DFT results

formula	symmetry	case	theory	remark	result
Cd6S2SeTe3	P3m1	+1% uniaxial strain along [0001]	Stillinger-Weber (force field)	-	strain energy 0.698 meV atom⁻¹; uniaxial stress (+ tensile, − compressive) 0.757 GPa
AlB2-type CrB2	P6/mmm	+1% biaxial strain in the (0001) plane	HSE06	doubtful	strain energy 3.531 meV atom⁻¹; average in-plane stress (σ_xx + σ_yy)/2 (tensile > 0) 6.973 GPa
α2-Ti3Al	-	under +3.6% shear between [1-100] and [0001]	r2SCAN+rVV10	-	strain energy 4.585 meV atom⁻¹; shear stress σ_s 2.475 GPa
ordered Zr0.5Ti0.5O2	#4	under +1.12% shear between [010] and [001]	PET-OMAD-S (machine-learned potential)	-	strain energy 0.303 meV atom⁻¹; shear stress σ_s 0.889 GPa
W4Mo3	#139	+1% uniaxial deformation along [110]	PBEsol	-	strain energy 1.795 meV atom⁻¹; uniaxial stress (+ tensile, − compressive) 3.811 GPa
AlSe	-	sheet, both in-plane lattice constants changed by -2%	PBEsol	-	strain energy 7.897 meV atom⁻¹; average in-plane stress σ_2D (+ tensile, − compressive) -2.051 N/m
CaWMnP2	#119	+2% uniaxial deformation along [100]	r²SCAN	doubtful	strain energy 1.360 meV atom⁻¹; uniaxial stress (+ tensile, − compressive) 1.126 GPa
CrB-type VB	Cmcm	-2.25% uniaxial strain along [100]	SevenNet-0 (machine-learned potential)	-	strain energy 3.079 meV atom⁻¹; uniaxial stress (+ tensile, − compressive) -4.785 GPa
Li5NBr2	#71	under biaxial strain of +3% in the (001) plane, other dimensions fixed	PBEsol	-	strain energy 6.388 meV atom⁻¹; average in-plane stress (σ_xx + σ_yy)/2 (tensile > 0) 2.099 GPa
ordered Al0.625Ga0.375P0.5As0.5	#1	-4.5% uniaxial deformation along [100]	GFN1-xTB (tight binding)	-	strain energy 9.719 meV atom⁻¹; uniaxial stress (+ tensile, − compressive) -3.035 GPa
ordered Ir2Te1.25S1.75	#1	-1.2% (001) biaxial strain	PBEsol	-	strain energy 5.576 meV atom⁻¹; average in-plane stress (σ_xx + σ_yy)/2 (tensile > 0) -4.030 GPa
BeTe	F-43m	+4.5% shear strain between [110] and [001]	LDA	-	strain energy 7.185 meV atom⁻¹; shear stress σ_s 2.368 GPa
YPd5Se	P4/mmm	+3% uniaxial strain along [001]	r²SCAN	-	strain energy 3.790 meV atom⁻¹; uniaxial stress (+ tensile, − compressive) 2.495 GPa
Pb3Sn3Se4Te2	#12	under +4.5% shear between [010] and [001]	SOGGA	-	strain energy 2.804 meV atom⁻¹; shear stress σ_s 0.693 GPa
ordered In0.5Ga1.5Al2NP3	#8	under +2.4% shear between [100] and [010]	PBEsol	-	strain energy 1.153 meV atom⁻¹; shear stress σ_s 0.826 GPa
ordered Sr0.5Ca0.5Y2O4	#216	-2.4% (001) biaxial strain	PET-MAD-S 1.6 (machine-learned potential)	-	strain energy 8.218 meV atom⁻¹; average in-plane stress (σ_xx + σ_yy)/2 (tensile > 0) -3.365 GPa
AgHg2GaTe4	#121	-1.5% (001) biaxial strain	PBEsol+D3(BJ)	-	strain energy 2.433 meV atom⁻¹; average in-plane stress (σ_xx + σ_yy)/2 (tensile > 0) -0.724 GPa
Pb3SnSe2Te2	#123	+1.5% uniaxial deformation along [110]	PET-OMat-S (machine-learned potential)	-	strain energy 2.075 meV atom⁻¹; uniaxial stress (+ tensile, − compressive) 1.346 GPa
CaAu4In2	#139	-3% (100) biaxial strain	PET-OMat-S (machine-learned potential)	-	strain energy 12.13 meV atom⁻¹; average in-plane stress (σ_xx + σ_yy)/2 (tensile > 0) -3.361 GPa
1T-HfS2	P-3m1	-1% uniaxial strain along [0001]	CHGNet 0.3.0+D3(BJ) (machine-learned potential)	-	strain energy 0.171 meV atom⁻¹; uniaxial stress (+ tensile, − compressive) -0.259 GPa
In4AlN4As	#160	under uniaxial strain of +2.4% in the [0001] direction, other dimensions fixed	r²SCAN	doubtful	strain energy 6.637 meV atom⁻¹
BC8 Si	-	+3.6% uniaxial deformation along [001]	PET-MAD-S 1.6 (machine-learned potential)	-	strain energy 11.19 meV atom⁻¹; uniaxial stress (+ tensile, − compressive) 5.446 GPa
IrGa4Al	#140	-2.4% (001) biaxial strain	r²SCAN	-	strain energy 10.14 meV atom⁻¹; average in-plane stress (σ_xx + σ_yy)/2 (tensile > 0) -4.190 GPa
IrNi5	P-62m	-1.5% biaxial strain in the (0001) plane	LDA	-	strain energy 7.639 meV atom⁻¹; average in-plane stress (σ_xx + σ_yy)/2 (tensile > 0) -8.115 GPa